Crystal  Symmetry  System  experiment  Functional  Remark  Result
FeNi<sub>5</sub>  Cmmm  -  -  mBEEF  -  DOS near E<sub>F</sub> (about ±0.2 eV) 0.622 states/eV per atom; spin polarisation in the vicinity of the Fermi level -53.97 %; largest single-site spin moment (m<sub>max</sub>) 3.095 μB
CuPbSiP<sub>3</sub>  Cm  -  -  PET-OMat-S (machine-learned potential)  -  average volume per atom 21.3 A^3/atom
Mg2GeO4  P-3m1  -  -  SCAN  doubtful: it includes the strain energy of another functional's geometry  ΔE<sub>f</sub> -2.57 eV/atom
ZrPd2Al  P63/mmc  -  -  MS-B86bl  -  DOS near E<sub>F</sub> (about ±0.2 eV) 0.614 states/eV per atom
MnCoNi<sub>14</sub>  Amm2  -2.4% uniaxial strain along [010]  -  r2SCAN  -  DOS near E<sub>F</sub> (about ±0.4 eV) 1.036 states/eV per atom; spin polarisation in the vicinity of the Fermi level -72.13 %; largest single-site spin moment (m<sub>max</sub>) 3.503 μB; ΔE vs. the undeformed cell 6.004 meV atom⁻¹; σ (uniaxial, tension positive) -7.746 GPa
Cu<sub>6</sub>SnTeS<sub>8</sub>  F-43m  -  -  r2SCAN  -  average volume per atom 19.3 A^3/atom
Ba3SrRh2O9  P-3m1  at 1.5 GPa  -  r2SCAN  -  average volume per atom 15.3 A^3/atom
ZnAl<sub>2</sub>O<sub>4</sub>  P-42m  -  ZnAl2O4 (gahnite, Fd-3m): bulk modulus 208.5 GPa (adiabatic, Brillouin scattering)  PBEsol  -  bulk modulus B<sub>0</sub> 119 GPa